Computed values

compound & system & method & remark & result \\
\hline
(2×1)-reconstructed Si(100) surface with each dimer capped by one NH$_{2}$ and one H and all NH$_{2}$ on the same side of the row & band of the antisymmetric N-H stretch of NH2 bonded to Si (the lower in wavenumber of 2 such; one mode per cell) at the reacting site after the step N-H* + MoO2Cl2 → N-MoO2Cl* + HCl, cell area 1.2 nm² & rev-vdW-DF2 & not checked against measurements; the product may have lower forms & infrared intensity (per cell, field normal to the surface) 2.0 km/mol \\
α-cristobalite SiO$_{2}$(101) slab bearing 4.9 single silanols (≡Si-OH) per square nanometer of surface & band of the O-C stretch of CH2 bonded to C and O (mixed with the C-C stretch of CH3 bonded to C; the 3rd highest in wavenumber of 3 such; one mode per cell) at the reacting site after the step O-H* + Hf(OEt)4 → O-Hf(OEt)3* + EtOH, cell area 1.6 nm² & PBEsol & not checked against measurements; the product may have lower forms & infrared intensity (per cell, field normal to the surface) 0.4 km/mol \\
β-Si$_{3}$N$_{4}$(0001) with NH$_{2}$ and NH coverages of 6.0 and 6.0 nm⁻² & band of the symmetric Si-N stretch of NH bonded to two Si (mixed with the symmetric Si-O stretch of O bonded to C and Si; one mode per cell) at the reacting site after the step N-H* + SiPh(OMe)3 → N-SiPh(OMe)2* + MeOH, cell area 1.5 nm² & PBEsol & not checked against measurements; the product may have lower forms; rough, from few k-points & infrared intensity (per cell, summed over both in-plane directions) 18 km/mol \\
(10$\bar{1}$0) surface of AlN with one OH group bonded to each outermost aluminum and one hydrogen atom to each outermost nitrogen & band of the Al-O stretch of OH bonded to Al (mixed with the bend of OH bonded to Al; 3 modes per cell) at the reacting site before the step O-H* + SiMe3(NMe2) → O-SiMe3* + HNMe2, cell area 0.9 nm² & rev-vdW-DF2 & not checked against measurements & infrared intensity (per cell, field normal to the surface) 160 km/mol \\
pristine Mo(110) slab & band of the up-and-down vibration of H bonded to three Mo (mixed with the in-plane vibration of H bonded to three Mo; 2 modes per cell) at the reacting site after the step H2 → H* + H* (H2 dissociates at a bond to H), cell area 1.1 nm² & PBEsol & not checked against measurements; the product may have lower forms & infrared intensity (per cell, field normal to the surface) 0.7 km/mol \\
pristine Ru(0001) slab & band of the antisymmetric Ga-C stretch of CH3 bonded to Ga (one mode per cell) at the reacting site after the step GaMe3 → GaMe2* + Me*, cell area 1.0 nm² & r2SCAN+rVV10 & not checked against measurements; the product may have lower forms & infrared intensity (per cell, field normal to the surface) 0.4 km/mol \\
amorphous HfO$_{2}$ surface with 6.7 OH groups per nm² & band of the bend of OH bonded to two Hf (mixed with the Hf-O stretch of OH bonded to two Hf; the 6th highest in wavenumber of 6 such; one mode per cell) at the reacting site before the step O-H* + O-HfCl3* → (O)2HfCl2* + HCl (earlier: HfCl4 binds at O-H and loses Cl as HCl), cell area 1.2 nm² & rev-vdW-DF2 & not checked against measurements; one small patch, and a learned potential made the glass & infrared intensity (per cell, field normal to the surface) 20 km/mol \\
pristine Cu(100) slab & band of the Mo-O stretch of O bonded to Cu and Mo (one mode per cell) at the reacting site after the step MoO2Cl2 → MoO2Cl* + Cl*, cell area 1.0 nm² & r2SCAN+rVV10 & not checked against measurements; the product may have lower forms & infrared intensity (per cell, field normal to the surface) 4.4 km/mol \\
hydroxylated α-Al2O3(0001), with 15.3 bridging OH per nm² & band of the Si-O stretch of O bonded to two Al and Si (mixed with the bend of OH bonded to two Al; skeletal bend at Si bonded to three C and O; one mode per cell) at the reacting site before the step O-SiMe3* + Al2Me6 → O-Al2Me5* + SiMe4 (earlier: SiMe3(NMe2) binds at O-H and loses NMe2 as HNMe2), 1.4 nm² cell & PBEsol & not checked against measurements; rough, from few k-points & infrared intensity (per cell, summed over both in-plane directions) 67 km/mol \\
bare W(110) & band of the symmetric W-C stretch of C bonded to O, Ru and three W (mixed with the Ru-C stretch of C bonded to O, Ru and three W; one mode per cell) at the reacting site after the step Ru(dmbd)(CO)3 → Ru(dmbd)(CO)2* + CO* (dmbd = 2,3-dimethylbutadiene), 1.1 nm² cell & rev-vdW-DF2 & not checked against measurements; the product may have lower forms & infrared intensity (per cell, field normal to the surface) 6.9 km/mol \\
bare Ir(111) & band of the symmetric Mo-F stretch of F bonded to Mo (one mode per cell) at the reacting site after the step MoF6 → MoF5* + F*, 1.0 nm² cell & rev-vdW-DF2 & not checked against measurements; the product may have lower forms & infrared intensity (per cell, field normal to the surface) 83 km/mol \\
amorphous InGaZnO$_{4}$ surface with 6.9 OH groups per nm² & band of the O-H stretch of weakly hydrogen-bonded OH bonded to Ga and In (one mode per cell) at the reacting site after the step O-Si(SiCl3)Cl2* + H2O → O-Si(SiCl3)Cl(OH)* + HCl (earlier: Si2Cl6 binds at O-H and loses Cl as HCl; SiCl3 = trichlorosilyl), cell area 1.2 nm² & PBEsol & not checked against measurements; one small patch, and a learned potential made the glass; another conformer than in r2SCAN+rVV10; the product may have lower forms & infrared intensity (per cell, field normal to the surface) 71 km/mol \\